Nb(CH3)3Cl2 adsorbate on the silicon-terminated (10-12) face of NbSi2 already covered by 13.7 additional silicon atoms per square nanometer, 1.53 nm² cell
functional: rev-vdW-DF2
remark: an adsorbed state may be short-lived; a ligand has nearly left the adsorbed molecule; the layer has a lower arrangement that the search missed
q_ads (Bader): -0.44 e
adsorption-induced work function shift Δφ: -0.32 eV
harmonic ν_max of the adsorbate: 3026 cm^-1

wurtzite AlN in P63mc, Hf on Al's site next to a vacancy of N, net spin 1 μB at charge +3 and 0 μB at charge +2
functional: hybrid DFT (HSE06)
remark: the pair isn't bound at some charges
(3+/2+) charge transition level above the VBM: 0.47 eV
(3+/2+) charge transition level below the CBM: 5.12 eV

clean Ru(0001), ordered monolayer of the carboxylic acid C8H8O2 (R-COOH → RCOO* + ½ H2, R = benzyl), 4.54 molecules per nm², 2 per cell
functional: BEEF-vdW on rev-vdW-DF2 geometries
remark: this kind of calculation missed its lab check; such changes were mostly too negative
work function shift ΔΦ on coating: -1.21 eV

vacuum-separated ZrO2 (101) slab containing 6 cation planes and constructed from the tetragonal structure (space group P42/nmc), indexed on a 3.6 × 3.6 × 5.2 Å cell, bare, doped with 2 Ga for Zr and 1 O vacancy per 45 Å² cell, dopants in the middle layers
functional: one-shot HSE06 on r2SCAN+rVV10 orbitals and geometries
remark: not checked against measurements; the doped film is only metastable; the k-mesh can miss a band edge
ionization energy of the surface with the higher vacuum level: 7.90 eV
ionisation energy on the lower-vacuum-level side: 7.83 eV
higher-vacuum-level-side electron affinity: 2.84 eV
electron affinity χ at the face with the lower vacuum level: 2.77 eV
calculated energy gap (counting any surface states): 5.1 eV